{"formula": "CsCl-type RuSi", "case": "+3% isotropic strain within the (110) plane", "xc": "DFT-PBEsol", "lowest Γ-point phonon frequency excluding acoustic modes (imaginary reported as negative) [cm^-1]": 142.8}
{"formula": "Na3NbO8", "sg": "I-42m", "xc": "DFT-PBEsol", "lowest Γ-point phonon frequency excluding acoustic modes (imaginary reported as negative) [cm^-1]": -53.58, "⟨ε_∞⟩": 2.885, "long-wavelength index of refraction (isotropic average)": 1.698, "Δn (n_e − n_o)": 0.036}
{"formula": "PbTaO3", "sg": "Pm-3m", "case": "pressurized to 20 GPa", "xc": "DFT-PBE", "lowest Γ-point phonon frequency excluding acoustic modes (imaginary reported as negative) [cm^-1]": 82.75}
{"formula": "Ge4C", "sg": "C2/m", "xc": "PET-OMAD-S (machine-learned potential)", "lowest Γ-point phonon frequency excluding acoustic modes (imaginary reported as negative) [cm^-1]": 70.98}
{"formula": "Pb2SiGeO8", "sg": "Pm", "xc": "SevenNet-l3i5+D3(BJ) (machine-learned potential)", "lowest Γ-point phonon frequency excluding acoustic modes (imaginary reported as negative) [cm^-1]": 77.29}
{"formula": "ThB6", "sg": "Pm-3m", "xc": "DFT-r2SCAN", "lowest Γ-point phonon frequency excluding acoustic modes (imaginary reported as negative) [cm^-1]": 180.4}
{"formula": "HgAl3", "sg": "P-6m2", "xc": "PET-MAD-S 1.6 (machine-learned potential)", "lowest Γ-point phonon frequency excluding acoustic modes (imaginary reported as negative) [cm^-1]": 24.11}
{"formula": "Cd5HgS3Se3", "sg": "Cm", "xc": "Stillinger-Weber (force field)", "lowest Γ-point phonon frequency excluding acoustic modes (imaginary reported as negative) [cm^-1]": 63.83}
{"formula": "Ga2AlN3", "sg": "Imm2", "case": "under uniaxial strain of -1% in the [010] direction", "xc": "DFT-r2SCAN", "lowest Γ-point phonon frequency excluding acoustic modes (imaginary reported as negative) [cm^-1]": 178.8, "⟨ε_∞⟩": 4.990, "long-wavelength index of refraction (isotropic average)": 2.234}
{"formula": "ordered GaP0.5As0.5", "sg": "P3m1", "xc": "DFT-PBE", "lowest Γ-point phonon frequency excluding acoustic modes (imaginary reported as negative) [cm^-1]": 64.53}
{"formula": "1T-HfSe2", "sg": "P-3m1", "xc": "DFT (LDA)", "lowest Γ-point phonon frequency excluding acoustic modes (imaginary reported as negative) [cm^-1]": 97.63}
{"formula": "SnS2", "sg": "P42/nmc", "xc": "PBE+D3(BJ)", "lowest Γ-point phonon frequency excluding acoustic modes (imaginary reported as negative) [cm^-1]": 40.95}
{"formula": "Ge5Si", "sg": "P-3m1", "case": "-3% biaxial (0001) strain at constant perpendicular cell length", "xc": "DFT-r2SCAN", "lowest Γ-point phonon frequency excluding acoustic modes (imaginary reported as negative) [cm^-1]": 47.81}
{"formula": "ordered Ga0.625Al0.375Se", "sg": "P3m1", "case": "+2% isotropic strain within the (0001) plane", "xc": "PBE+D3(BJ)", "lowest Γ-point phonon frequency excluding acoustic modes (imaginary reported as negative) [cm^-1]": 13.65}
{"formula": "Cd2HgSe3", "sg": "I-4m2", "xc": "SevenNet-0 (machine-learned potential)", "lowest Γ-point phonon frequency excluding acoustic modes (imaginary reported as negative) [cm^-1]": 25.23}
{"formula": "Cs2PbZnBr6", "sg": "I4/m", "xc": "PET-OMat-S+D3(BJ) (machine-learned potential)", "lowest Γ-point phonon frequency excluding acoustic modes (imaginary reported as negative) [cm^-1]": 12.32}